Simulation summary

| Crystal | System | Theory | Result |
|---|---|---|---|
| adsorbed atomic H on Si-terminated Mo3Si(110) precovered with 7.4 × 10¹⁴ Br atoms/cm² | 1.35 nm² cell | rev-vdW-DF2 | shortest bond from adsorbate H to surface Mo 1.90 Å |
| further H atom added to Mo(110) with an existing H coverage of 4.6 atoms nm⁻² | 1.75 nm² cell | rev-vdW-DF2 | shortest bond from adsorbate H to surface Mo 1.94 Å |
| Mo/N-terminated β-Mo2N(001) with adsorbed (CH3)3CNH | - | rev-vdW-DF2 | shortest bond from adsorbate H to surface Mo 2.16 Å; shortest bond from adsorbate N to surface Mo 2.22 Å; longest C-C bond length within the adsorbate 1.54 Å; C-N bond length within the adsorbate 1.50 Å |
| atomic H adsorbed on a free monolayer of MoS2, with one top S in 16 missing | coverage 0.72 per nm² | r²SCAN+rVV10 | shortest bond from adsorbate H to surface Mo 2.00 Å |
| MoH2Cp2 adsorbed on Si-terminated Mo5Si3(110) | - | rev-vdW-DF2 | shortest bond from adsorbate H to surface Mo 1.97 Å; longest Mo-C bond length within the adsorbate 2.36 Å; longest C-C bond length within the adsorbate 1.44 Å; Mo-H bond length within the adsorbate 1.80 Å |